{"formula": "gaseous Ir(NMe2)2⁻", "case": "singlet, anion of: bis(dimethylamido)iridium", "xc": "B2GP-PLYP-D3(BJ)//ωB97X-D3(BJ)", "electronic energy of the triplet relative to the singlet [eV]": 0.65}
{"formula": "gaseous IrMeF3⁺", "case": "singlet, cation of: trifluoro(methyl)iridium", "xc": "r2SCAN-D4//ωB97X-D3(BJ)", "electronic energy of the triplet relative to the singlet [eV]": 0.05}
{"formula": "gaseous Hf(EtCp)⁺", "case": "singlet, cation of: (ethylcyclopentadienyl)hafnium", "xc": "PBE0-D3(BJ)//ωB97X-D3(BJ)", "remark": "a ground state's spin is unsure", "electronic energy of the triplet relative to the singlet [eV]": -0.04}
{"formula": "gaseous Pt(MeCp)⁺", "case": "singlet, cation of: (methylcyclopentadienyl)platinum", "xc": "B2GP-PLYP-D3(BJ)//ωB97X-D3(BJ)", "electronic energy of the triplet relative to the singlet [eV]": 0.39}
{"formula": "gaseous Ru(PF3)3", "case": "name: tris(trifluorophosphine)ruthenium", "xc": "r2SCAN-D4//ωB97X-D3(BJ)", "remark": "a ground state's spin is unsure", "electronic energy of the triplet relative to the singlet [eV]": 0.02}
{"formula": "gaseous Y(MeCp)", "case": "name: (methylcyclopentadienyl)yttrium", "xc": "ωB97M-V//ωB97X-D3(BJ)", "remark": "a ground state's spin is unsure", "electronic energy of the triplet relative to the singlet [eV]": 0.52}
{"formula": "gaseous HfI(NMe2)2⁻", "case": "singlet, anion of: bis(dimethylamido)iodohafnium", "xc": "r2SCAN-D4//ωB97X-D3(BJ)", "electronic energy of the triplet relative to the singlet [eV]": 0.27}
{"formula": "gaseous HfCp(NH2)", "case": "name: amido(cyclopentadienyl)hafnium", "xc": "r2SCAN-D4//ωB97X-D3(BJ)", "electronic energy of the triplet relative to the singlet [eV]": 0.01}